DFT results

* amorphous indium gallium zinc oxide with an atomic ratio of In:Ga:Zn = 1:2:1, non-defective: r2SCAN ΔSCF (remark: such values missed their lab check; a learned potential made the glass) shift in the mean O 1s − Ga 2p binding-energy difference vs. crystalline β-Ga2O3, averaged over 8 quenched samples -0.23 eV, lowest of 8 quenched samples, change in the mean EB(O 1s) − EB(Ga 2p) relative to crystalline β-Ga2O3 -0.28 eV, change in the mean O 1s − Ga 2p binding-energy difference relative to crystalline β-Ga2O3, highest of 8 quenched samples -0.15 eV, 1 × standard deviation of the change in the average binding-energy difference, O 1s minus Ga 2p, over 8 melt-quenched models 0.04 eV, change in the mean O 1s − In 3d binding-energy difference relative to crystalline In2O3, mean over 8 quenched samples 0.21 eV, shift of the mean BE(O 1s) − BE(In 3d) versus crystalline In2O3, minimum over 8 quenched samples 0.08 eV